{"compound": "Rb2SbF5", "space_group": "Cmcm", "method": "DFT (PBE)", "density [g/cm³]": 3.86, "energy above competing phases [meV/atom]": -43, "cohesive energy [eV/atom]": 3.87}
{"compound": "LaAsTe", "space_group": "P2₁/m, No. 11", "method": "r²SCAN+rVV10", "density [g/cm³]": 6.49, "energy above competing phases [meV/atom]": 20, "cohesive energy [eV/atom]": 4.77}
{"compound": "RuSn₂", "space_group": "Fm-3m, No. 225", "method": "DFT (r2SCAN)", "density [g/cm³]": 8.83, "energy above competing phases [meV/atom]": 134, "cohesive energy [eV/atom]": 4.30, "states at Fermi level [per eV per atom]": 0.84}
{"compound": "Hf2Al4C5", "space_group": "R-3m", "method": "DFT (r2SCAN)", "density [g/cm³]": 6.71, "energy above competing phases [meV/atom]": 19, "cohesive energy [eV/atom]": 6.45, "states at Fermi level [per eV per atom]": 0.158}
{"compound": "Cs₂AgInAs₂", "space_group": "Pmma, No. 51", "method": "r²SCAN+rVV10", "density [g/cm³]": 5.21, "energy above competing phases [meV/atom]": 78, "cohesive energy [eV/atom]": 2.70, "states at Fermi level [per eV per atom]": 0.06}
{"compound": "Li₂ZnO₂", "space_group": "Pbcn, No. 60", "method": "DFT (r2SCAN)", "density [g/cm³]": 3.91, "energy above competing phases [meV/atom]": 69, "cohesive energy [eV/atom]": 3.86}
{"compound": "inverse perovskite Sr₃GeO", "space_group": "Pnma, No. 62", "method": "r²SCAN+rVV10", "density [g/cm³]": 4.59, "energy above competing phases [meV/atom]": -22, "cohesive energy [eV/atom]": 4.19}
{"compound": "BaLaMgRuO₆", "space_group": "R3, No. 146", "method": "DFT (r2SCAN)", "density [g/cm³]": 6.52, "energy above competing phases [meV/atom]": 15, "cohesive energy [eV/atom]": 5.75}
{"compound": "Hf₂BCl₂", "space_group": "P-3m1, No. 164", "method": "HSE06+D3", "density [g/cm³]": 8.10}
{"compound": "EuZr(BO₃)₂", "space_group": "R-3c, No. 167", "method": "DFT (r2SCAN)", "density [g/cm³]": 4.91, "energy above competing phases [meV/atom]": -1, "cohesive energy [eV/atom]": 6.87}
{"compound": "CuNiGa4S8", "space_group": "P1", "method": "DFT (r2SCAN)", "density [g/cm³]": 3.84, "energy above competing phases [meV/atom]": 60, "cohesive energy [eV/atom]": 3.78}
{"compound": "NiSiS", "space_group": "P2₁3, No. 198", "method": "DFT (PBE)", "density [g/cm³]": 4.65, "energy above competing phases [meV/atom]": 208, "cohesive energy [eV/atom]": 4.53}
{"compound": "silver indium telluride", "space_group": "P-3m1, No. 164", "method": "DFT (r2SCAN)", "density [g/cm³]": 7.17, "energy above competing phases [meV/atom]": 155, "cohesive energy [eV/atom]": 2.67, "states at Fermi level [per eV per atom]": 0.32, "measured": "AgInTe2 (I-42d): cohesive energy 2.68 eV per atom (heat of atomization); AgInTe2 (chalcopyrite, I-42d): density 6.12 g/cm³ (X-ray)"}
{"compound": "K₂AgTaSe₄", "space_group": "Fddd, No. 70", "method": "r²SCAN+rVV10", "density [g/cm³]": 4.76, "energy above competing phases [meV/atom]": -13, "cohesive energy [eV/atom]": 4.07}
{"compound": "KAsS₂", "space_group": "Cc, No. 9", "method": "DFT (r2SCAN)", "density [g/cm³]": 2.50, "energy above competing phases [meV/atom]": 24, "cohesive energy [eV/atom]": 3.17}
{"compound": "Y2Fe6Co9Al2", "space_group": "R-3m", "method": "DFT (r2SCAN)", "density [g/cm³]": 7.20, "energy above competing phases [meV/atom]": 126, "cohesive energy [eV/atom]": 4.67, "states at Fermi level [per eV per atom]": 0.59}
{"compound": "Pd₄In₃Ga", "space_group": "Pm-3m, No. 221", "method": "DFT (r2SCAN)", "density [g/cm³]": 9.04, "energy above competing phases [meV/atom]": 305, "cohesive energy [eV/atom]": 3.59, "states at Fermi level [per eV per atom]": 0.38}
{"compound": "BeMn(OH)4", "space_group": "P21", "method": "DFT (PBE)", "density [g/cm³]": 2.29, "energy above competing phases [meV/atom]": 50, "cohesive energy [eV/atom]": 4.33}
{"compound": "Rb₃TmO₃", "space_group": "C2/m, No. 12", "method": "DFT (r2SCAN)", "density [g/cm³]": 4.80, "energy above competing phases [meV/atom]": 49}
{"compound": "P₈S₁₉", "space_group": "P1, No. 1", "method": "r²SCAN+D4", "density [g/cm³]": 2.09, "energy above competing phases [meV/atom]": 4}
{"compound": "LiAgF4", "space_group": "C2/c", "method": "DFT (r2SCAN)", "density [g/cm³]": 4.42, "energy above competing phases [meV/atom]": -48, "cohesive energy [eV/atom]": 3.22}
{"compound": "NaGd₂F₇", "space_group": "P-1, No. 2", "method": "DFT (PBE)", "density [g/cm³]": 5.74, "energy above competing phases [meV/atom]": 34, "cohesive energy [eV/atom]": 5.42}
{"compound": "Cs₃RbO₂", "space_group": "R-3m, No. 166", "method": "DFT (r2SCAN)", "density [g/cm³]": 4.24, "energy above competing phases [meV/atom]": 13, "cohesive energy [eV/atom]": 2.50}
{"compound": "Y3Hg2Ga4", "space_group": "P-62m", "method": "DFT (r2SCAN)", "density [g/cm³]": 8.10, "energy above competing phases [meV/atom]": 48, "cohesive energy [eV/atom]": 3.37, "states at Fermi level [per eV per atom]": 0.47}